Calculated properties

wurtzite AlN with Be on 12.5% of the cation sites and Hf on 12.5% of the cation sites, stress-free, one quasi-random Al36Be6Hf6N48 cell / hybrid DFT (HSE06) (remark: the same calculation in r2SCAN+rVV10 missed its lab check; linear only in small fields) / electromechanical coupling factor kt²: 9.7 %
CH₃CH₂CH₂CH on Al-terminated Al₃Ti(110) / rev-vdW-DF2 / minimum bond length from adsorbed-species carbon to surface aluminum: 1.98 Å / minimum bond length from adsorbed-species carbon to surface titanium: 2.65 Å / minimum bond length from adsorbed-species hydrogen to surface titanium: 2.11 Å / maximum C-C bond length within the adsorbate: 1.54 Å
zinc-blende InAs (F-43m), Mg on In's site, charge -1, no free-carrier scattering, 1e20 defects/cm³ / r2SCAN + T-matrix and Boltzmann transport (remark: this method missed its lab check on dopants that give free carriers; the defect's scattering is probably a little low; the change in the bonds probably reaches beyond the atoms calculated; the host's gap nearly or wholly closes in this functional) / reduction in lattice thermal conductivity at room temperature: 27 % / increase in thermal resistivity at room temperature: 16 m K/kW
α-cristobalite SiO₂(101) with 4.9 preadsorbed F and 4.9 subsequently adsorbed HF per square nanometer, lateral cell area of 1.63 nm² / rev-vdW-DF2//r2SCAN+rVV10 (remark: a rebuilt layer, which a real surface needn't reach) / change in the vacuum level from the unmodified surface, with potentials aligned deep in the slab: -0.42 eV
rutile germanium oxide (P4₂/mnm), tungsten-for-germanium substitution, charge +2, atom: Ge with 6 O at 1.84 to 1.95 Å, 3.0 Å from the defect / PBEsol ΔSCF on r2SCAN geometries (remark: such values missed their lab check) / Ge 2p core-electron binding energy shift (ΔCEBE) relative to the pristine lattice: 0.81 eV
H interstitial at the Σ3 [11̄0](111) symmetrical tilt boundary of bcc Mo, 0.17 nm² of boundary per H atom, tensile test along the boundary normal at T = 0 K, in-plane lattice constants held fixed, 30-site bicrystal, shortest in-plane dimension 4.5 Å, boundary separation 14 Å, zero strain at the length of the solute-free bicrystal / DFT (r2SCAN) / distance between the H-Mo neighbours that the load stretches most (at the highest stress): 2.80 Å / radius of the largest void, to the nearest nucleus (at the highest stress): 2.1 Å / largest lateral slip between neighbouring atoms (at the highest stress): 0.3 Å
the Al vacancy on Al/Au-terminated P21/m AuAl(10-1), ideal cut, lowest-energy termination, cell with β = 92° / DFT (r2SCAN) (remark: this method missed its lab check on pure metals' adatoms; a lower path may exist; a lower form of the defect may exist; may depend on the cell's size; this ideal face wouldn't be stable in equilibrium) / Em (∥ [010]): 0.36 eV / sum of formation and migration energies for diffusion along [010], stoichiometric composition at 300 °C: 1.13 eV / energy barrier to migration at right angles to [010]: 1.06 eV / ΔEf + ΔEm for diffusive transport perpendicular to [010], stoichiometric crystal at 300 °C: 1.84 eV
silicon-doped wurtzite AlN (18.8% of the cation sites) with 6.25% compensating cation vacancies, unstressed single-domain crystal, disorder represented by a single Al₃₆Si₉N₄₈ quasirandom cell / DFT-LDA (remark: not checked against measurements) / stiffness tensor element c11: 367 GPa / stiffness tensor element c12: 130 GPa / stiffness tensor element c13: 103 GPa / stiffness tensor element c33: 334 GPa / stiffness tensor element c44: 108 GPa
amorphous Al2O3 with 7.2 OH per nm², surface O atom (bonded to 3 Al; 3.3 Å below the adsorbate-free surface's top heavy atom) beside reacted Ta(NMe2)5 (turned into C10H31N5Ta (with H from the slab, on O)), coverage 0.45 per nm² / r2SCAN+rVV10 (remark: one small patch, and a learned potential made the glass; the surface is metastable, as it has a lower form; other products may be lower) / min. O-Al bond distance: 1.75 Å / longest O–Al bond length: 2.04 Å
fourth intermediate in the aqueous cleavage of the Si-Ge bond of SiF3-GeH3 (a cluster model of SiGe) by OH⁻, 3 further explicit waters, etchant at 1 mol/L, associative path; at this point: with the bond broken and a new group on the center / ωB97M-V/SMD//B3LYP-D4 / IAO-derived charge of the silicon center: 2.02 e / IAO charge on the leaving Ge: -0.35 e
the gas-phase reaction GaCl2(OiPr) → GaCl(OiPr) + Cl / ωB97M-V//PBE0-D3(BJ) (remark: not checked against measurements) / enthalpy of bond dissociation at 298 K: 409.5 kJ mol⁻¹ / free energy change ΔG for the reaction at 298 K, 1 bar: 371 kJ mol⁻¹ / free energy change ΔG for the reaction at 500 K, 1 bar: 344 kJ mol⁻¹ / free energy change ΔG for the reaction at 700 K, 1 bar: 317 kJ mol⁻¹
amorphous indium-gallium oxide (1:5 In:Ga), Ga atom (bonded to 4 O; 3.33 Å from the defect) (the higher in coupling of 2 such) at an O vacancy (charge +2; the missing O was bonded to 3 Ga; nearest metals Ga at 2.0 Å, Ga at 2.1 Å, Ga at 2.5 Å, In at 3.0 Å and Ga at 3.3 Å) / HSE06 on r2SCAN geometries (remark: such values missed their lab check; a learned potential made the glass) / ⁷¹Ga quadrupolar coupling constant C_Q: 17.4 MHz